Simulation summary

[BF<sub>4</sub>]⁻ in aqueous solution, tetrahedral, S = 0 / B3LYP-D4/C-PCM with no outer waters / highest harmonic wavenumber 1018 cm-1
Si (space group Fd-3m), ordered alloy formed by replacing 1 out of every 8 Si atoms with Ge, cell formula Si<sub>7</sub>Ge, SG P-43m, charge 0, shear plane (111), shear direction [11-2], other σ<sub>ij</sub> = 0 / r2SCAN meta-GGA / strain energy (at 42% shear strain) 373.1 meV/atom / strain energy (at 45.5% shear strain) 413.2 meV/atom
Cl + SiH<sub>2</sub>Cl<sub>2</sub> → HCl + SiHCl<sub>2</sub> (abstraction, gas phase) / collision theory for hard spheres 5 Å across (remark: not checked against measurements; no saddle was found, and the real rate may be far lower; a second search found a slower path, over a saddle) / log10 of an upper bound on the rate constant in cm³ molecule⁻¹ s⁻¹ (100 °C, high-pressure limit) -9.4 / log10 of an upper bound on the rate constant in cm³ molecule⁻¹ s⁻¹ (200 °C, high-pressure limit) -9.3 / log10 of an upper bound on the rate constant in cm³ molecule⁻¹ s⁻¹ (300 °C, high-pressure limit) -9.3 / log10 of an upper bound on the rate constant in cm³ molecule⁻¹ s⁻¹ (400 °C, high-pressure limit) -9.2
F on O's site in amorphous InGaZnO4 (cooled at 3 K/ps), charge +1, as a fluoride ion, with F bonded to Zn at 2.01 Å, Zn at 2.11 Å, In at 2.38 Å / r2SCAN meta-GGA (remark: a learned potential made the glass) / highest harmonic wavenumber of the defect's atoms, with the host held 347 cm-1 / Bader charge of that F -0.80 e
the Σ83 (735)[11-2] symmetric tilt grain boundary in bcc W / DFT (PBEsol) (remark: the same calculation in r2SCAN missed its lab check) / grain boundary energy 2.629 J/m²
gas-phase dissociative ionization e⁻ + Mo(NMe2)3 → Mo(NMe2)2⁺ + NMe2 + 2 e⁻ / B2GP-PLYP-D3(BJ)//ωB97X-D3(BJ) (remark: not checked against measurements) / thermochemical threshold energy at 0 K 8.93 eV
clean Ru(0001) surface versus an a-SiO<sub>2</sub> surface with 4.1 OH groups per nm², initial uptake of WCl5 with no inhibitor, P<sub>prec</sub> = 10 Pa / transition-state theory on r²SCAN+rVV10 (no better than guessing on published processes) (remark: this method missed its lab check on sticking probabilities; first steps on ideal surfaces, not a film's selectivity; one patch of a glass that a learned potential made; the slab has a lower form; this approach missed its lab check on selectivity; uptake on Ru(0001) may be too high) / log10 of the uptake rate on Ru(0001) over that on SiO2 (250 °C) 0.1 / log10 of the uptake rate on Ru(0001) over that on SiO2 (400 °C) 0.7 / log10 of the uptake rate on Ru(0001) over that on SiO2 (550 °C) 1.2
monoclinic ZrO<sub>2</sub> (space group P2<sub>1</sub>/c), Ge<sub>Zr</sub>, charge +1, spin 1/2, about C1 symmetry, nucleus: O with 1 Ge at 1.88 Å and 2 Zr at 2.15 to 2.28 Å, 2.62 Å from the atom with the most spin / r²SCAN on HSE06 geometries / quadrupole coupling eQVzz/h of ¹⁷O -5.02 MHz / net spin on the atom (in its Voronoi cell) 0.046 electrons
gas-phase dissociative ionization e⁻ + HfF4(thf) → HfF4⁺ + THF + 2 e⁻, thf: tetrahydrofuran / ωB97M-V//ωB97X-D3(BJ) (remark: not checked against measurements) / thermochemical threshold energy at 0 K 15.10 eV
alpha-Al<sub>2</sub>O<sub>3</sub>, C<sub>Al</sub>, charge +2, spin 1/2, about C1 symmetry, nucleus: O with 3 Al at 1.86 to 2.02 Å, with the most spin / DD-PBE0 on HSE06 geometries / isotropic ¹⁷O hyperfine coupling a -58.4 MHz / axial ¹⁷O hyperfine coupling b (A∥ = a + 2b) -125 MHz / quadrupole coupling eQVzz/h of ¹⁷O -13.3 MHz / net spin on the atom (in its Voronoi cell) 0.809 electrons
a-SiOCN containing 11 at.% H (Si<sub>40</sub>O<sub>40</sub>N<sub>18</sub>C<sub>10</sub>H<sub>14</sub> cell), one NH3 molecule, at one supercell's bottleneck, ringed by 7 Si, 2 N and 5 O atoms and centred 1.31 Å from the nearest atom of the empty host, with a closest H–O contact of 1.53 Å / r²SCAN+rVV10 (remark: the glass is a bond-switching model) / length of the hop over the barrier 5.6 Å / largest net move of an atom of the glass in the hop over the barrier 0.7 Å / barrier of that single hop from its shallower side (at coarser settings) 1.11 eV / barrier of that single hop from its deeper side (at coarser settings) 1.70 eV
amorphous indium gallium zinc oxide with an atomic ratio of In:Ga:Zn = 4:1:1, O atom (bonded to 2 In and 1 Ga; 2.43 Å from the defect) at an O vacancy (charge +2; the missing O was bonded to 3 In and 1 Ga; nearest metals In at 2.2 Å, In at 2.4 Å, Ga at 2.6 Å, In at 2.8 Å and In at 3.8 Å) / HSE06 on r²SCAN geometries (remark: such values missed their lab check; a learned potential made the glass) / quadrupole coupling C_Q of ¹⁷O 6.04 MHz
hydroxylated monoclinic HfO2(-111), with 2.3 terminal OH and 2.3 bridging OH per nm², I atom (in HfI2; bonded to Hf) of the adsorbed product of the step O-H* + O-HfI3* → (O)2HfI2* + HI (earlier: HfI4 binds at O-H and loses I as HI), coverage 0.76 per nm² / HSE06 ΔSCF on r²SCAN+rVV10 geometries (remark: not checked against measurements; the product may have lower forms) / core-level I 3d5/2 binding-energy shift (relative to I bonded to Hf in gaseous HfI4) -2.15 eV
amorphous SiO<sub>2</sub> surface with 4.1 OH groups per nm², band of the torsion of CH3 bonded to N (mixed with the rock of CH3 bonded to N; one mode per cell) at the reacting site before the step O-H* + O-Hf(C5H5)(NMe2)2* → (O)2Hf(C5H5)(NMe2)* + HNMe2 (earlier: HfCp(NMe2)3 binds at O-H and loses NMe2 as HNMe2), in-plane cell area of 1.5 nm² / rev-vdW-DF2 (remark: such values missed their lab check in r2SCAN+rVV10; one small patch, and a learned potential made the glass) / harmonic wavenumber 327 cm-1
ion-pair production in the gas phase (e + PHCl → PH⁺ + Cl⁻ + e) / r²SCAN-D4//ωB97X-D3(BJ) (remark: not checked against measurements) / thermochemical threshold energy at 0 K 10.20 eV
gas-phase ligand exchange Ru(EtCp)(dmpd) + Al(CH3)3 → Ru(dmpd)(CH3) + Al(EtCp)(CH3)2, dmpd: 2,4-dimethylpentadienyl / ωB97M-V//ωB97X-D3(BJ) (remark: not checked against measurements) / transition-state enthalpy at 298 K (relative to the separated reactants, singlet path, step 1 of 2) 124.1 kJ/mol